Computed values

Within WC, CaPt3B in P4mm, no. 99 is found to have a DOS near EF (about ±0.2 eV) of 0.337 states/eV per atom.
Within PBEsol, TiAg3 in I4/mmm, no. 139 is found to have a DOS near EF (about ±0.2 eV) of 0.793 states/eV per atom, an avg. Fermi velocity vF of 2.957 10⁵ m/s, a spin polarization near the Fermi level of 14.48 %, a G_Hill of 41.47 GPa, a modulus of elasticity (Hill average) of 112.4 GPa and a C11 of 165.2 GPa.
Within PBEsol, ordered La3In0.5Ga0.5 in P-6m2, no. 187 is found to have a DOS near EF (about ±0.2 eV) of 1.223 states/eV per atom.
Ba3SrMg4 in P4/mmm (+1.5% uniaxial strain along [001]) was studied in HSE12s, where its DOS near EF (about ±0.2 eV) equals 0.748 states/eV per atom.
Within r2SCAN, MoAu7 in P-6m2, no. 187 is found to have a DOS near EF (about ±0.2 eV) of 0.579 states/eV per atom, a G_Hill of 34.19 GPa, a modulus of elasticity (Hill average) of 95.95 GPa, a C11 of 200.6 GPa, a C12 of 150.8 GPa and a C13 of 132.9 GPa.
Mn2Pd4InSb in R-3m, no. 166 was studied in r2SCAN, where its DOS near EF (about ±0.2 eV) equals 0.372 states/eV per atom, its spin polarization near the Fermi level equals -14.75 % and its largest atomic spin magnetic moment equals 4.318 μ_B.
Mo2NiCuAl6 in Amm2 was studied in PBEsol (remark: doubtful), where its DOS near EF (about ±0.2 eV) equals 0.454 states/eV per atom.
Within LAK, LiTiPb2O6 in R3 is found to have a DOS near EF (about ±0.2 eV) of 0.276 states/eV per atom.